First-principles data

We ran vdW-DF-C09 on FePd (R-3m) (remark: doubtful: it includes the strain energy of another functional's geometry) and found that its E − E(P3m1) is -5.15 meV atom⁻¹.